| formula | system | functional | remark | result |
|---|---|---|---|---|
| amorphous Ga-Zn oxide (Ga:Zn = 1:1) | O atom (bonded to 1 Ga and 2 Zn; 3.03 Å from the defect) at an O vacancy (charge 0; the missing O was bonded to 2 Ga and 1 Zn; nearest metals Ga at 1.5 Å, Ga at 1.6 Å, Zn at 2.3 Å, Zn at 3.3 Å and Ga at 3.6 Å) | LAK on r2SCAN geometries | such values missed their lab check; a learned potential made the glass | quadrupole coupling C_Q of ¹⁷O 5.46 MHz |
| amorphous mixed oxide of indium, gallium and zinc in the atomic proportions 2:3:1 | O atom (bonded to 2 In and 1 Ga; 3.67 Å from the defect) at an O vacancy (charge 0; the missing O was bonded to 2 Ga and 1 Zn; nearest metals Ga at 1.6 Å, Ga at 1.7 Å, Zn at 2.7 Å, Ga at 3.4 Å and Zn at 3.5 Å) | r2SCAN meta-GGA | such values missed their lab check; a learned potential made the glass | quadrupole coupling C_Q of ¹⁷O 5.09 MHz; field-gradient asymmetry η 0.33 |
| non-crystalline In-Zn oxide of metal composition In:Zn = 1:3 | O atom (bonded to 3 In and 1 Zn; to 2 In and 2 Zn without the defect; 3.14 Å from the defect) at an O vacancy (charge 0; the missing O was bonded to 3 In and 1 Zn; nearest metals In at 1.8 Å, In at 2.0 Å, Zn at 2.5 Å, In at 2.7 Å and In at 3.5 Å) | r2SCAN meta-GGA | such values missed their lab check; a learned potential made the glass; it may ionize in a larger cell | quadrupole coupling C_Q of ¹⁷O 2.32 MHz; field-gradient asymmetry η 0.86 |
| amorphous mixed oxide of indium, gallium and zinc in the atomic proportions 1:4:1 | O atom (bonded to 1 In and 2 Ga; 3.75 Å from the defect) at interstitial H (charge -1; as H on metal; nearest metals Zn at 1.7 Å, Zn at 1.7 Å, Ga at 2.6 Å, Ga at 3.1 Å and In at 3.3 Å) | HSE06 on r2SCAN geometries | such values missed their lab check; a learned potential made the glass; usually not the lowest form at this charge | quadrupole coupling C_Q of ¹⁷O 5.48 MHz |